DFT results

trigonal LaMnSbO₆ (P312) by rVV10+U → magnetic moment per atom 0.33 μB per atom
rosiaite-type NiSb₂O₆ (P3̄1m), at a pressure of 6 GPa by DFT-PBEsol → magnetic moment per atom 0.22 μB per atom
hexagonal RhCo₃ (P6̄m2), -0.5% uniaxial deformation along [0001] by DFT-PBEsol → magnetic moment per atom 1.38 μB per atom
tetragonal W₂CoAg₄Cu (P4/mmm), at the lattice parameters of W₂CoPt₄Cu by TM → magnetic moment per atom 0.61 μB per atom